compound, symmetry, system, theory, remark, result, expt.
rock salt Al0.83Sc0.17N with Ga on 16.7% of the cation sites, -, "stress-free, one quasi-random Al32Sc8Ga8N48 cell", LDA, -, lattice constant a 4.125 Å, -
Pd₂CaP₂, I4/mmm, -, PBEsol, -, lattice constant a 4.1147 Å; lattice constant c 9.6127 Å, "a = 4.147 Å (ThCr2Si2 type, X-ray powder diffraction)"
polar o-ZrO₂ with 6.25% of the cations replaced by Ti, -, "(111) film at +2% biaxial strain, one quasi-random Zr30Ti2O64 cell, uniform polarization reversal with oxygen crossing the cation planes, through Pbcm", LDA, not checked against measurements, "switching barrier 143.9 meV per formula unit; energy of the reversed state relative to the start, with the dopants left in place 3.9 meV per formula unit; spontaneous polarization (half the charge switched along c) 71.8 μC/cm²", -
the reaction SiI2CH2CHCH2* → SiICH2CHCH2* + I* on Si-terminated PtSi(011) (axes b < a < c), -, -, r2SCAN+rVV10//rev-vdW-DF2, the same calculation in rev-vdW-DF2 missed its lab check, activation barrier from the adsorbed reactant 0.19 eV, -
dissociative electron attachment to gas-phase WF₃Cl yielding Cl⁻ and WF₃, -, -, CCSD(T)//ωB97X-D3(BJ), not checked against measurements; a ground state's spin is unsure, thermochemical threshold energy at 0 K 0.30 eV, -
substitutional P on the Ti site in amorphous Ti₄₂C₁₇N₄₁, -, mean over sites, RPBE on r2SCAN geometries, not checked against measurements; a learned potential made the glass; some hops differ from the host atom's; sites were chosen for an easy hop of the host's atom, binding energy to a neighbouring Ti vacancy (positive if they attract) 0.56 eV; activation energy of the vacancy hop relative to Ti's own (barrier difference less binding) -0.07 eV, -
"nitrogen-on-oxygen substitutional defect in InGaZnO₄ (amorphous, low density, 5.24 g/cm³)", -, "mean over 3 sites with 1 In + 1 Ga + 1 Zn around the defect's anion, Fermi level at the conduction band minimum, against ½N2 and ½O2", HSE06, "a learned potential made the glass; not checked against measurements, and a related check on crystals missed; a single hole may be bound too weakly", formation energy (charge 0) 4.56 eV, -
gas-phase reaction Ni(dmap)2 → NiH(dmap) + CH3N(CH3)CH2C(CH3)O, -, dmap: 1-dimethylamino-2-propoxide, r2SCAN+rVV10//PBE0-D3(BJ), not checked against measurements; a ground state's spin is unsure, reaction enthalpy at 298 K 242.0 kJ/mol, -
gas-phase reaction Ca(OiPr)2 → CaH(OiPr) + Me2CO, -, -, CCSD(T)//PBE0-D3(BJ), not checked against measurements, reaction enthalpy at 298 K 217.0 kJ/mol, -
the reaction CNH* → NH* + C* on Si-terminated hexagonal MoSi2(10-11), -, -, r2SCAN+rVV10//rev-vdW-DF2, the same calculation in rev-vdW-DF2 missed its lab check, activation barrier from the adsorbed reactant 1.54 eV, -
amorphous InGaZnO_x (In/Ga/Zn molar ratio 5/1/3), -, "O atom (bonded to 1 In and 2 Ga; 3.40 Å from the defect) at interstitial H (charge -1; as a hydroxyl; nearest metals Zn at 2.5 Å, Zn at 2.6 Å, Zn at 2.6 Å, In at 2.9 Å and In at 2.9 Å)", r2SCAN, "such values missed their lab check; a learned potential made the glass; metals trap two of the electrons, and in HSE06 such forms are almost never as stable as charge +1; includes a lasting rearrangement of the glass", quadrupole coupling C_Q of ¹⁷O 4.94 MHz; field-gradient asymmetry η 0.20, -
the Σ33 (225)[1-10] symmetric tilt grain boundary in fcc Cu, -, -, r2SCAN, this method missed its lab check; may include another fault beside the boundary; a lower structure may exist; may depend on the cell's size, grain boundary energy 0.683 J/m²; excess volume per area 0.17 Å, -
amorphous SiO₂ with a surface OH density of 4.1 nm⁻², -, "etch step (*O)3SiF + HBr(g) → (*O)2SiBrF + *OH (HBr breaking the Si-O back bond), at the Si that starts bonded to F at 1.56, O at 1.61, O at 1.62 and O at 1.63 Å, whose 1.63 Å bond breaks, 1.45 nm² cell", r2SCAN+rVV10, "one patch of a glass that a learned potential made; one site of one small amorphous model; the surface is metastable, as it has a lower form; so low a frequency is only rough", lower bound on the transition state's imaginary frequency 65 cm-1, -
gas-phase oxidative addition Rh(EtCp)(CO) + H2 → RhH2(EtCp)(CO), -, -, PBE0-D3(BJ)//ωB97X-D3(BJ), the same calculation in ωB97M-V missed its lab check on transition metals' reaction enthalpies, reaction enthalpy at 298 K -155.8 kJ/mol, -
IrSi, Pnma, oxygen diffusing interstitially, r2SCAN, "not checked against measurements; one hop wasn't confirmed by a DFT saddle, so a barrier may be higher", migration barrier for diffusion along [010] (without zero-point energy) 0.33 eV; migration barrier for diffusion along [010] (with zero-point energy) 0.30 eV, -
one Pd atom on free-standing monolayer graphene with a pore from four removed atoms (one C and its three nearest neighbours) edged by 6 atoms each bearing one H, -, -, RPBE on r2SCAN+rVV10 geometries, not checked against measurements; leaving the opening costs more, barrier to pass through the sheet from where it lands 0.46 eV, -
the gas-phase reaction In(C5Me5) → In + C5Me5, -, -, a collision-limit estimate on ωB97M-V//PBE0-D3(BJ), not checked against measurements; spin-orbit coupling is treated only roughly, log10 of an upper bound on the high-pressure rate constant in s⁻¹ (200 °C) -12.1; log10 of an upper bound on the high-pressure rate constant in s⁻¹ (300 °C) -6.9; log10 of an upper bound on the high-pressure rate constant in s⁻¹ (400 °C) -3.3, -
otherwise H-covered Si(001)-2×1, -, "reaction B2H6(g) → BH3* + BH3(g) (dissociative adsorption; one BH3 stays on the Si atom) at the two atoms of one dimer (bare Si and bare Sb), 2.36 nm² cell", r2SCAN+rVV10, this method missed its lab check on barriers; no saddle was found; other bonds change too; the surface rearranged as it relaxed, "activation barrier (from the start of the path) 1.37 eV; overall barrier (largest rise from any state to a later one, desorption included) 1.37 eV", -
the third intermediate in the aqueous cleavage of the Ge-O bond of Ge(OH)F2-OGe(OH)3 (a cluster model of GeO2) by H3PO4, -, "3 further explicit waters, etchant at 1 mol/L, associative path; at this point: adduct", ωB97M-V/SMD//B3LYP-D4, -, Ge-O Wiberg bond order (bond to the leaving group) 0.38; intrinsic atomic orbital charge on the central Ge 1.78 e; intrinsic atomic orbital charge on the leaving O -0.78 e, -
"Cl-terminated Si₀.₇₅Ge₀.₂₅(001)-(2×1), pseudomorphically strained to Si (−1.0%)", -, "reaction H(g) + Cl* → HCl(g) (abstraction by a radical) at a surface Si atom, 2.36 nm² cell", rev-vdW-DF2//r2SCAN+rVV10, not checked against measurements; one random arrangement of the alloy, "adsorption energy before reaction (negative if bound) -0.07 eV; reaction energy (from the separated reactants to the separated products) -0.50 eV; reaction energy (from the separated reactants to the adsorbed products, before desorption) -0.78 eV; desorption energy of the gaseous product 0.28 eV", -
adsorbate-free GaN(10-10), -, "reaction Mg(C5H5)2(g) → MgC5H5* + C5H5* (dissociative adsorption; MgC5H5 goes to the N atom and C5H5 to the Ga atom) at two top atoms that surface each other across a trough (bare Ga and bare N), 1.32 nm² cell", transition-state theory on RPBE//r2SCAN+rVV10, r2SCAN+rVV10 missed its lab check on barriers; a higher saddle may lie on the way; a lower path may exist; crowded by its periodic images; the saddle covers only a later part of the step, "log10 of the rate constant of crossing the barrier in s⁻¹ (from the start of the path, 700 °C) 10.8; log10 of the rate constant of crossing the barrier in s⁻¹ (from the start of the path, 900 °C) 11.2; log10 of the rate constant of crossing the barrier in s⁻¹ (from the start of the path, 1100 °C) 11.5", -
oxidative addition reaction Co(CO)₃ + SiH₂Cl₂ → CoH(SiHCl₂)(CO)₃ in the gas phase, -, -, ωB97X-D3(BJ), the bond is only partly broken in the product, "Si-H distance (broken bond, in the product) 1.82 Å; Si-H Mayer bond order (broken bond, in the product) 0.41; Co-Si distance (new bond in the product) 2.24 Å; Co-Si Mayer bond order (new bond in the product) 0.76; Co-H distance (new bond in the product) 1.53 Å; Co-H Mayer bond order (new bond in the product) 0.52", -
a free-standing (001) film of 6 cation layers cut from polar orthorhombic (Pca21) Hf0.5Zr0.5O2, -, "polar axis c, Hf and Zr in alternate planes, with 1 × (3 O replaced by 2 N) on each face per 26 Å² cell, faces named by its polarization as cut", HSE06 on r2SCAN+rVV10 geometries, "not checked against measurements; the film left that phase as it relaxed, and what it became depends on the search", "excess energy per surface area (mean of both faces, relative to the crystal and free NH3 and H2O at 0 K) 4.545 J/m²; energy relative to the bulk monoclinic (P21/c) phase and free NH3 and H2O at 0 K 1317.5 meV per cation; vacuum level at the polarization's positive face minus that at its negative face 0.23 eV", -
attack by the O atom of aqueous NH₂OH on MoO₃ (modeled by the MoO₂(OH)-OMoO₂OH cluster) with rupture of the Mo–O bond, -, "3 further explicit waters, etchant at 1 mol/L, a path on which the metal first binds the new group", ωB97M-V/SMD//B3LYP-D4, "this method missed its lab check; rough, as its top isn't a saddle; the metal has fewer neighbors than in many solids, so may react far more easily than its film; the metal may hold too few waters; ωB97M-V's barriers on metals are below measured ones; forms with a further bridge, which can be much lower, were left out", "Gibbs energy barrier at 25 °C (largest rise from the reactants or any minimum reached first) 43.5 kJ/mol; log10 of the Eyring rate per bond in s⁻¹ (25 °C, 1 mol/L of etchant) 5.2", -
the reaction CHCHCHCC* → CCHCHCC* + H* on Mo/N-terminated β-Mo2N(001), -, -, harmonic transition-state theory on RPBE//rev-vdW-DF2, -, "log10 of the forward rate constant in s⁻¹ (200 °C) 4.9; log10 of the forward rate constant in s⁻¹ (300 °C) 6.5; log10 of the forward rate constant in s⁻¹ (400 °C) 7.6; log10 of the backward rate constant in s⁻¹ (300 °C, per site at unit coverages) 6.7", -
cubic CaF₂, -, titanium at an interstitial site (Tiᵢ), r2SCAN with HSE06 band edges, a lower state may be missing; less sure for a partly filled d or f shell; the host's gap may be too narrow, transition level above valence band (+1/0) 8.45 eV; transition level below conduction band (+1/0) 1.00 eV, -
8-formula-unit SrZrO₃ perovskite supercell with 4 Ca substituted for Sr, -, "one quasi-random cell, stress-free, space group Pm", PBEsol, not checked against measurements, "lowest zone-center optical phonon (40-atom cell, no LO-TO splitting) 59 cm-1; highest zone-center optical phonon (40-atom cell, no LO-TO splitting) 768 cm-1", -
reactant adduct in the vapor-phase protolysis step Al(CH₃)₂Cl + N₂H₄ → Al(NH₂NH)(CH₃)₂ + HCl, -, singlet, ωB97M-V//ωB97X-D3(BJ), not checked against measurements, enthalpy at 298 K relative to the separated reactants -121.5 kJ/mol, -
bixbyite In₂O₃, -, "chromium substitutional on indium (Cr_In), charge 0, spin 3/2, on the In site with 6 O at a mean 2.18 Å, about S6 symmetry, nucleus: In with 6 O at 2.13 to 2.23 Å, 3.31 Å from the atom with the most spin, mean of 6 alike", HSE06, the isotropic part lacks core polarization, isotropic ¹¹⁵In hyperfine coupling a 37.4 MHz; axial ¹¹⁵In hyperfine coupling b (A∥ = a + 2b) 1.07 MHz, -
"hydroxylated monoclinic ZrO2(-111), with 4.5 bridging OH per nm²", -, "surface O atom (bonded to 3 Zr, and to Hf of the adsorbate; 0.6 Å below the adsorbate-free surface's top heavy atom) beside reacted Hf(NEtMe)4 (turned into C12H33HfN4 (with H from the slab, on O and Zr)), coverage 0.75 per nm²", r2SCAN+rVV10, other products may be lower, shortest bond length O-Zr 2.14 Å; longest bond length O-Zr 2.71 Å; bond length O-Hf (to the adsorbate) 2.23 Å, -
gas-phase dissociation Me2NNH2 → CH3N(CH2)NH2 + H, -, "parent molecule: 1,1-dimethylhydrazine", PBE0-D3(BJ)//ωB97X-D3(BJ), not checked against measurements, bond dissociation energy at 0 K 3.76 eV, -
W at the [1-10]-tilt Σ11 (113) symmetric grain boundary in fcc Ir, -, "substituting for Ir, 8.16 solute atoms per nm²", r2SCAN + Landauer transport, this method missed its lab check on pure metals' clean boundaries; may not be converged, specific resistance added to the clean boundary's 0.559 fΩ m²; specific resistance 0.844 fΩ m²; mean electron reflection probability 63.2 %; Landauer conductance per area 0.7490 ×10¹⁵ S/m², -